Task: estimate the r2SCAN+rVV10 result for the etch step (*Ge)2SiCl2 + HCl(g) → (*Ge)SiCl3 + *GeH (HCl breaking the Si-Ge back bond; once the site has reacted with 1 Cl2) on (100) surface of Si0.5Ge0.5 in the 2×1 reconstruction with one Cl at each end of every dimer (cleavage of the 2.37 Å bond of the Si initially coordinated by Cl at 2.03 and 2.09 Å and Ge at 2.37 and 2.43 Å, cell area 1.22 nm²) (remark: this method missed its lab check on barriers; a lower path may exist; includes the strain of a crowded layer; one random arrangement of the alloy; other bonds change too).
Answer: intrinsic activation barrier (referenced to the adsorbed reactants) 1.66 eV, transition-state energy minus the sum of the isolated reactant energies 1.47 eV, ΔE‡_rev 1.47 eV and overall energy barrier (largest rise from any state to a later one) 1.66 eV

Task: estimate the r2SCAN+rVV10 result for the etch step *In + *OH + HBr(g) → *In-Br + H2O(g) (HBr turning OH into H2O, with its Br going to In) on amorphous InGaZnO4 surface bearing 6.9 OH per square nanometre (1.16 nm² surface cell) (remark: not checked against measurements; no saddle was found; one patch of a glass that a learned potential made; the barrier from the intact adsorbed state is unknown; the surface is metastable, as it has a lower form).
Answer: energy barrier from the start of the reaction path 0.00 eV and overall barrier including desorption (largest rise from any state to a later one) 0.44 eV

Q: What does optB88-vdW//r2SCAN+rVV10 give for the reaction Mo(MeCp)(CO)2(NO) → C8H6MoNO3* + H* (by C-H scission; Mo(MeCp)(CO)2(NO) = dicarbonyl(methylcyclopentadienyl)(nitrosyl)molybdenum) on pristine Co(0001) (0.84 nm² supercell) (remark: r2SCAN+rVV10 missed its lab check on barriers; other bonds change too)?
A: The ΔE‡ (from the adsorbed state) is 1.24 eV and the transition-state level, with the zero of energy at the separated reactants is -1.72 eV.

Q: What does r2SCAN+rVV10 give for the reaction BCl3(g) → BCl2* + Cl* (dissociative adsorption; the two halves go to neighbouring atoms of two dimers in one row) at whichever two nearby dimer atoms give the lowest path (bare Si and bare Si) on clean Si(001)-2×1 (2.36 nm² cell) (remark: this method missed its lab check on barriers; a state with two lone dangling bonds may have a lower, spin-polarized form; no saddle was found; the barrier from the intact adsorbed state is unknown)?
A: The energy barrier measured from the start of the path is 0.00 eV.